Simulation summary

Calculations on the indium aluminum nitride In5AlN6 in P31m with SCAN yield a hole mass (harmonic mean over directions) of 0.234 m_e.
With GW (G₀W₀@PBE), we obtain for 2H-AlCuO2 a computed smallest direct gap of 3.735 eV.